First-principles data

DFT-r2SCAN predicts that Fe$_2$Co$_5$Ni$_5$ in Pmm2 has a bulk modulus of 211 GPa.

DFT-r2SCAN predicts that TaWB in Fmmm has a theoretical density of 16.17 g/cc, an energy above the convex hull of competing phases of 157 meV atom⁻¹, a crystal binding energy relative to isolated atoms of 7.82 eV atom⁻¹ and a N(E$_F$) of 0.24 per eV per atom.